DFT-PBEsol run on tetragonal RhCuAl4 (100) (I422, tetragonal), 6.0 Å film finished: average nearest-neighbor distance = 2.462 Å, geometric slab thickness excluding atomic radii = 4.711 Å, shortest interatomic distance d_min = 2.438 Å
DFT-PBEsol run on orthorhombic MoCr3B4 (Amm2, orthorhombic) finished: density of states within about 0.4 eV of the Fermi energy = 0.630 states/eV per atom
DFT-HSE06 run on AlN (Fm-3m), (110) surface, 7.2 Å film finished: IP = 5.30 eV; vs observed: AlN (P63mc): ionisation energy 9.5 eV (air-exposed epitaxial film, unchanged after sputter and anneal, synchrotron ARUPS)
DFT-PBEsol run on monoclinic Mg3WO6 (P21/c, monoclinic) finished: ΔHf = -2.59 eV per atom